Simulation summary

formula, symmetry, method, remark, energy relative to the composition-weighted average of RbTlS and KTlS in their P3m1 forms [meV/atom]
ordered K0.25Rb0.75TlS, P3m1, HSE, doubtful: it includes the strain energy of another functional's geometry, 0.666